Within RPBE + dilute-defect thermodynamics, Al2Ti in Cmmm, no. 65 (0.2 at.% Ti excess, a < b) (remark: the same calculation in r2SCAN missed its lab check on diffusion in compounds; a lower path may exist) is found to have a Q_eff for b-axis diffusion via divacancies at 300 °C, E_f + Em of 4.45 eV and an effective activation energy for diffusion via Ti interstitials along the b axis at 300 °C (formation + migration) of 5.28 eV.
Al3V in I4/mmm (0.2 at.% excess Al, D022 structure) was studied in r2SCAN + dilute-defect thermodynamics (remark: this method missed its lab check on diffusion in compounds; a lower path may exist; uses lower magnetic states in which it wasn't relaxed), where its Q2V,eff (⟂ c, 300 °C), E_f,2V + Em,2V equals 4.09 eV and its effective activation energy of diffusion perpendicular to the c axis at 300 °C, V interstitial mechanism, formation and migration included equals 7.82 eV.